First-principles data

[PBEsol] NbRu4Mo (space group P-6m2) (remark: without LO-TO splitting): maximum zone-center phonon frequency (no LO-TO splitting) = 255 1/cm
[HSE06] tetragonal Cu₂AuIn intermetallic (space group P4/mmm) (remark: without LO-TO splitting): maximum zone-center phonon frequency (no LO-TO splitting) = 179 1/cm